| crystal | functional | remark | dTS(Si-C), breaking bond [Å] | absolute value of the transition-state imaginary frequency, frozen slab [1/cm] | net QTAIM charge on the adsorbate in the transition state [e] | zero-point energy contribution to the forward activation barrier [eV] |
|---|---|---|---|---|---|---|
| elementary step cyclo[CH(SiI2)CHCHCHCH]* → (Cp)* + SiI2* on Sc/Si-terminated (010) ScSi in the c < a < b axis convention | rev-vdW-DF2 | a reactant or product has no intact minimum; further bonds break past the saddle | 2.80 | 121 | -1.31 | 0.04 |
| the reaction cyclo[CH(SiH)CHCHCHCH]* → (Cp)* + SiH* on Si-terminated HfSi(210) (axes b < c < a) | rev-vdW-DF2 | - | 3.08 | 13 | -0.83 | -0.04 |